First-principles data

1. YScSiO5 in C2: SevenNet-0 (machine-learned potential) shear modulus (VRH average) 58.98 GPa, polycrystalline Young's modulus (Hill) 152.0 GPa, VRH Poisson's ratio 0.289
2. WMo3N4 in P-6m2: PET-MAD-S 1.6 (machine-learned potential) shear modulus (VRH average) 158.3 GPa, polycrystalline Young's modulus (Hill) 398.4 GPa, elastic tensor component C11 458.8 GPa, elastic tensor component C12 196.8 GPa, elastic tensor component C13 153.9 GPa, elastic tensor component C33 549.7 GPa
3. Y2TaNbO8 in C2: MACE-MPA-0 (machine-learned potential) shear modulus (VRH average) 62.61 GPa, polycrystalline Young's modulus (Hill) 163.7 GPa, VRH Poisson's ratio 0.307
4. YSiGeTaO8 in I-4m2: MACE-MPA-0 (machine-learned potential) shear modulus (VRH average) 69.84 GPa, polycrystalline Young's modulus (Hill) 185.4 GPa, elastic tensor component C11 302.4 GPa, elastic tensor component C12 65.59 GPa, elastic tensor component C13 118.7 GPa, elastic tensor component C33 454.6 GPa
5. In2Ga3AlSb5As in Cm: MACE-MPA-0+D3(BJ) (machine-learned potential) shear modulus (VRH average) 23.65 GPa, polycrystalline Young's modulus (Hill) 61.70 GPa, maximum zone-centre phonon frequency ω_max of the modelled cell 310.4 1/cm, E_mix (ref. In2Ga3AlAs6 and In2Ga3AlSb6, both Cm) 16.16 meV atom⁻¹, VRH Poisson's ratio 0.305, hardness (Vickers, empirical estimate) 3.570 GPa
6. Sb4SeS2Te3 in Cm: SevenNet-l3i5 (machine-learned potential) shear modulus (VRH average) 7.37 GPa, polycrystalline Young's modulus (Hill) 18.09 GPa, maximum zone-centre phonon frequency ω_max of the modelled cell 244.2 1/cm, E_mix (ref. Sb4Se3Te3 and Sb4S3Te3, both P-1) -1.307 meV atom⁻¹
7. Cd4SSeTe2 in Cm: Stillinger-Weber (force field) shear modulus (VRH average) 25.25 GPa, polycrystalline Young's modulus (Hill) 64.48 GPa, VRH Poisson's ratio 0.277, polycrystalline longitudinal elastic wave velocity v_l 3.803 km s⁻¹, shear sound speed (polycrystalline) 2.112 km s⁻¹, Debye temperature (elastic) 225.6 K
8. rock-salt CaTe in Fm-3m: LDA shear modulus (VRH average) 28.04 GPa, polycrystalline Young's modulus (Hill) 69.75 GPa, elastic tensor component C11 106.4 GPa, elastic tensor component C12 14.80 GPa, elastic tensor component C44 19.97 GPa, VRH Poisson's ratio 0.244